{"formula": "orthorhombic AgCuLi", "sg": "Imm2", "case": "on the lattice of AuAgCu", "xc": "r2SCAN meta-GGA", "remark": "doubtful", "average v_F [10⁵ m/s]": 9.391}
{"formula": "hexagonal CoSe₂V₆", "sg": "P6̄2m", "xc": "MACE-MPA-0 (machine-learned potential)", "polycrystalline shear modulus in the Voigt-Reuss-Hill approximation [GPa]": 53.71, "polycrystalline Young's modulus (Hill) [GPa]": 144.3, "c11 [GPa]": 219.4, "c12 [GPa]": 135.6, "c13 [GPa]": 117.9, "c33 [GPa]": 204.3}
{"formula": "cubic inverse perovskite GeOSr₃", "xc": "BEEF-vdW", "remark": "doubtful", "lowest zone-center optical phonon frequency (negative if imaginary) [1/cm]": 61.39}
{"formula": "TiMoSi3C5", "sg": "P3m1", "case": "+2% biaxial strain in the (0001) plane", "xc": "HSE06 hybrid DFT", "calculated bandgap [eV]": 0.00}
{"formula": "monoclinic Ag₄GeSiTe₆", "sg": "Cm", "xc": "r2SCAN meta-GGA", "unit cell dimension a [angstrom]": 7.778, "b lattice parameter [angstrom]": 13.16, "cell parameter along the c axis [angstrom]": 7.768, "density [g cm⁻³]": 5.798, "mean NN distance [angstrom]": 2.624, "conventional unit cell angle β [deg]": 110.7}
{"formula": "Sc3RuAg2", "sg": "P4/mmm", "xc": "PET-OMat-S (machine-learned potential)", "formation energy [eV per atom]": -0.43}
{"formula": "CrB-type CaSi", "sg": "Cmcm", "xc": "PBEsol+D3", "electronic density of states near the Fermi level (within about 0.2 eV) [states/eV per atom]": 0.475, "average v_F [10⁵ m/s]": 3.683}
{"formula": "monoclinic Lu₄STe₅", "sg": "Pm", "xc": "PET-MAD-S 1.6 (machine-learned potential)", "cell volume per atom [A^3/atom]": 31.9}
{"formula": "orthorhombic AlC₄Hf₂Ti", "sg": "Pmmm", "xc": "PBEsol+DMFT", "largest lasting magnetic moment of any d shell in the paramagnetic regime [Bohr magnetons]": 0.038, "largest instantaneous d-shell moment m_inst [Bohr magnetons]": 1.470, "mass enhancement factor": 1.006}
{"formula": "Sc4BiSb3", "sg": "Cmmm", "xc": "r2SCAN+SOC", "electronic density of states near the Fermi level (within about 0.2 eV) [states/eV per atom]": 0.157}
{"formula": "tetragonal BrCaCl₂SbSr₂", "sg": "P4/mmm", "xc": "PBEsol+D3", "cell volume per atom [A^3/atom]": 32.9}
{"formula": "tetragonal AuCu₅Ga₂", "sg": "I4/mmm", "xc": "MACE-MPA-0 (machine-learned potential)", "K_0 [GPa]": 128}
{"formula": "HfIrCo4", "sg": "F-43m", "xc": "SevenNet-l3i5 (machine-learned potential)", "polycrystalline shear modulus in the Voigt-Reuss-Hill approximation [GPa]": 75.28, "polycrystalline Young's modulus (Hill) [GPa]": 198.8, "c11 [GPa]": 278.1, "c12 [GPa]": 138.2, "c44 [GPa]": 79.08, "Poisson's ratio ν_H in the Hill approximation": 0.321}
{"formula": "Li3TaTe4", "sg": "P-43m", "xc": "DFT (PBEsol)", "K_0 [GPa]": 8}
{"formula": "Mg2GeO4", "sg": "Fd-3m", "xc": "SCAN", "formation energy [eV per atom]": -2.64}
{"formula": "CaTiCu2Ge", "sg": "I-4m2", "xc": "HSE06 hybrid DFT", "K_0 [GPa]": 83}